Calculated properties

r2SCAN+rVV10 predicts that P_S defect in a free-standing 1T-HfS₂ monolayer (remark: such values missed their lab check) has a transition level above valence band (+2/+1) of -0.24 eV, a transition level below conduction band (+2/+1) of 1.87 eV, a transition level relative to the vacuum level (+2/+1) of -6.95 eV, a transition level above valence band (+1/-1) of 0.37 eV, a transition level below conduction band (+1/-1) of 1.25 eV and a transition level relative to the vacuum level (+1/-1) of -6.33 eV.

HSE predicts that nitrogen occupying one chlorine site in a single layer of β-ZrNCl in vacuum (remark: such values missed their lab check) has a transition level above valence band (+2/+1) of 0.29 eV, a transition level below conduction band (+2/+1) of 2.60 eV, a transition level relative to the vacuum level (+2/+1) of -7.14 eV, a transition level above valence band (+1/0) of 1.43 eV, a transition level below conduction band (+1/0) of 1.46 eV and a transition level relative to the vacuum level (+1/0) of -6.00 eV.

G0W0 from r2SCAN + r2SCAN relaxation energies gives substitutional Si on the O site (SiO) in rhombohedral YOF (R3̄m) (remark: the host's gap may be too narrow; the carriers probably lie mostly on the host's atoms; not converged with the cell's size; not checked against measurements) a transition level above valence band (-1/-2) of 5.44 eV.

HISS predicts that substitutional Re on the Si site (ReSi) in β-Si₃N₄ (net spin 2 μB at charge +1 and 1 μB at charge 0) (remark: this method missed its lab check) has a transition level above valence band (+1/0) of 2.56 eV and a transition level below conduction band (+1/0) of 4.07 eV.

r2SCAN with HSE06 band edges gives H in an interstitial position (Hᵢ) in hexagonal GaN (remark: the host's gap may be too narrow) a transition level above valence band (+1/-1) of 2.75 eV and a transition level below conduction band (+1/-1) of 0.46 eV.

DD-RSH-CAM predicts that substitutional Ru on the Zr site (RuZr) in polar orthorhombic ZrO₂ (remark: less sure for a partly filled d or f shell) has a transition level above valence band (+1/0) of 2.52 eV, a transition level below conduction band (+1/0) of 3.95 eV, a transition level above valence band (0/-1) of 3.21 eV, a transition level below conduction band (0/-1) of 3.26 eV, a transition level above valence band (-1/-2) of 4.46 eV and a transition level below conduction band (-1/-2) of 2.01 eV.

HSE predicts that H on Te's site in trigonal Te (P3121) (remark: an unsure finite-size correction; spin-orbit coupling matters here, and is left out; this method missed its lab check) has a transition level above valence band (+1/-1) of 0.15 eV and a transition level below conduction band (+1/-1) of 0.57 eV.

r2SCAN with HSE06 band edges gives interstitial Ta in wurtzite AlN (P63mc) (remark: a lower state may be missing; spin-orbit coupling matters here, and is left out; less sure for a partly filled d or f shell; an unsure finite-size correction; the host's gap may be too narrow) a transition level above valence band (+3/+2) of 3.03 eV and a transition level below conduction band (+3/+2) of 2.56 eV.